Computed values

| Compound | Symmetry | System | Method | Result |
|---|---|---|---|---|
| Ti4Cd2N | No. 227 | (211)-oriented surface | r²SCAN+rVV10 | surface energy 1.51 J m⁻² |
| Nb48InSi15 | No. 1 | - | r2SCAN | calculated energy gap 0.00 eV |